crystal & symmetry & case & functional & mean nearest-neighbor separation [Å] & distance between the top and bottom atomic planes of the slab [Å] & minimum nearest-neighbour distance [Å] \\
\hline
InGaN2(010) surface & Pmc2_1, orthorhombic & 11.7 Å film & DFT-PBEsol & 1.978 & 9.585 & 1.932 \\